First-principles data

Task: estimate the r2SCAN shifted to the HSE06 gap result for Y4Zr3O12 in #1.
Answer: onset of direct absorption at 1 per μm 6.09 eV, calculated onset above band gap 0.14 eV, onset of direct absorption at 10 per μm 6.18 eV, direct absorption at 589 nm 0.00 per μm and efficiency of an ideal solar cell 0.5 μm thick by direct absorption 0.0 %

Task: estimate the r2SCAN shifted to the HSE06 gap+SOC result for CaAt2 in #164.
Answer: onset of direct absorption at 1 per μm 3.03 eV, calculated onset above band gap 0.11 eV, onset of direct absorption at 10 per μm 3.70 eV, direct absorption at 589 nm 0.00 per μm and efficiency of an ideal solar cell 0.5 μm thick by direct absorption 4.3 %

Task: estimate the r2SCAN shifted to the HSE06 gap result for Li2InRhO4 in #10.
Answer: onset of direct absorption at 1 per μm 3.78 eV, calculated onset above band gap 0.57 eV, onset of direct absorption at 10 per μm 4.15 eV, direct absorption at 589 nm 0.00 per μm and efficiency of an ideal solar cell 0.5 μm thick by direct absorption 0.4 %

Q: What does r2SCAN+rVV10 shifted to the HSE06 gap give for C26H37ClO6SSi in #1?
A: The onset of direct absorption at 1 per μm is 3.76 eV, the calculated onset above band gap is 0.04 eV, the onset of direct absorption at 10 per μm is 5.10 eV, the direct absorption at 589 nm is 0.00 per μm and the efficiency of an ideal solar cell 0.5 μm thick by direct absorption is 0.2 %.

Q: What does r2SCAN+rVV10 shifted to the HSE06 gap give for Fr2Li3Br5 in #12?
A: The onset of direct absorption at 1 per μm is 5.44 eV, the calculated onset above band gap is 0.12 eV, the onset of direct absorption at 10 per μm is 6.62 eV, the direct absorption at 589 nm is 0.00 per μm and the efficiency of an ideal solar cell 0.5 μm thick by direct absorption is 0.0 %.

Task: estimate the r2SCAN shifted to the HSE06 gap result for Ca2TiO4 in #70.
Answer: onset of direct absorption at 1 per μm 5.66 eV, calculated onset above band gap 0.40 eV, onset of direct absorption at 10 per μm 6.48 eV, direct absorption at 589 nm 0.00 per μm and efficiency of an ideal solar cell 0.5 μm thick by direct absorption 0.0 %

Q: What does r2SCAN shifted to the HSE06 gap give for K2Pb(OH)6 in #148?
A: The onset of direct absorption at 1 per μm is 4.19 eV, the calculated onset above band gap is 0.39 eV, the onset of direct absorption at 10 per μm is 4.99 eV, the direct absorption at 589 nm is 0.00 per μm and the efficiency of an ideal solar cell 0.5 μm thick by direct absorption is 0.0 %.

Task: estimate the r2SCAN shifted to the HSE06 gap result for KHgAlF6 in #163.
Answer: onset of direct absorption at 1 per μm 5.80 eV, calculated onset above band gap 0.53 eV, onset of direct absorption at 10 per μm 6.68 eV, direct absorption at 589 nm 0.00 per μm and efficiency of an ideal solar cell 0.5 μm thick by direct absorption 0.0 %

Task: estimate the r2SCAN shifted to the HSE06 gap result for Ta2O2(SO4)3 in #33.
Answer: onset of direct absorption at 1 per μm 5.60 eV, calculated onset above band gap 0.02 eV, onset of direct absorption at 10 per μm 5.68 eV, direct absorption at 589 nm 0.00 per μm and efficiency of an ideal solar cell 0.5 μm thick by direct absorption 0.0 %

Q: What does r2SCAN shifted to the HSE06 gap give for monoclinic Gd2WO6?
A: The onset of direct absorption at 1 per μm is 4.60 eV, the calculated onset above band gap is 0.49 eV, the onset of direct absorption at 10 per μm is 5.09 eV, the direct absorption at 589 nm is 0.00 per μm and the efficiency of an ideal solar cell 0.5 μm thick by direct absorption is 0.0 %.

Task: estimate the r2SCAN shifted to the HSE06 gap result for CsKCaH4 in #107.
Answer: onset of direct absorption at 1 per μm 4.22 eV, calculated onset above band gap 0.00 eV, onset of direct absorption at 10 per μm 4.53 eV, direct absorption at 589 nm 0.00 per μm and efficiency of an ideal solar cell 0.5 μm thick by direct absorption 0.0 %

Q: What does r2SCAN+rVV10 shifted to the HSE06 gap give for CaPb2SnCl8 in #10?
A: The onset of direct absorption at 1 per μm is 4.05 eV, the calculated onset above band gap is 0.33 eV, the onset of direct absorption at 10 per μm is 4.18 eV, the direct absorption at 589 nm is 0.00 per μm and the efficiency of an ideal solar cell 0.5 μm thick by direct absorption is 0.0 %.